Simulation summary

r2SCAN+rVV10 predicts that Ta(NMe2)5 adsorbed on bare Ge(100), with buckled dimers (p(2×2)) (coverage 0.78 per nm², intact) (remark: partly dissociated, with a bond stretched by over 18%; at best metastable, as a reacted form is lower in r2SCAN+rVV10) has a shortest N-Ge bond length between adsorbate and surface of 2.07 Å, a largest Ta-N bond length change upon adsorption of 0.401 Å, a largest C-N bond length change upon adsorption of 0.038 Å and a largest C-H bond length change upon adsorption of -0.014 Å.